Q: What does r²SCAN give for tetragonal YB2C2 (space group I4/mcm)?
A: The room-temperature resistivity is 14.9 uOhm cm.

Q: What does evGW0@PBEsol give for rhombohedral InScO3 (space group R3c)?
A: The calculated bandgap is 4.40 eV.